Computed values

compound	symmetry	functional	bulk modulus [GPa]
YScIrO$_{6}$	P-31c, No. 163	r2SCAN	154